Simulation summary

* BiMgSbF₈ in Cm, No. 8: r2SCAN+D3(BJ) (remark: doubtful: the cell and its end members may not have kept one structure) formation energy referenced to the C2/m phases of MgSb₂F₈ and MgBi₂F₈ 10.34 meV per atom